Simulation summary

## Be/ZnTe(001) contact
r2SCAN meta-GGA results
energy per unit interface area: 1.54 J/m2

## Zr5Si3 on Si(001), with segregated S
r2SCAN with HSE06 band edges results
remark: this method failed its lab check
barrier height Φ_Bn: 0.30 eV
barrier height Φ_Bp: 0.82 eV